{"compound": "C", "space_group": "Fd-3m", "system": "perfect screw dislocation, Burgers vector 1/2⟨110⟩, line along ⟨110⟩, core structure: glide set, reconstructed with a double period, dipole array with cores 12 Å apart", "method": "r2SCAN", "remark": "not checked against measurements", "minimum bond angle at the core [deg]": 93, "widest bond angle at the dislocation core [deg]": 124, "lowest Voronoi volume change per atom with respect to the bulk, dislocation core [%]": -3.5, "maximum change in atomic Voronoi volume relative to bulk at the dislocation core [%]": 8.7}
{"compound": "BP", "space_group": "F-43m", "system": "Frank partial of vacancy type, Burgers vector 1/3⟨111⟩, line along ⟨110⟩, fault plane (111), core structure: 5/7 ring, with every atom fourfold, dipole array with cores 13 Å apart", "method": "r2SCAN", "remark": "not checked against measurements; the cell has little or no gap, so it may not be converged", "min. bond angle (P core) [deg]": 83, "maximum bond angle at the P core [deg]": 142}